{"formula": "single In adatom at a close-packed step on the Ir(100) surface", "xc": "r2SCAN+rVV10", "energy at the step's foot relative to the terrace [eV]": -0.295}
{"formula": "a single W adatom at an A step (with a square microfacet) of Rh(111)", "xc": "r2SCAN+rVV10", "remark": "the adatom is metastable, as it's lower once it enters or rearranges the surface; the slab's magnetism may be an artefact", "energy at the step's foot relative to the terrace [eV]": -1.374}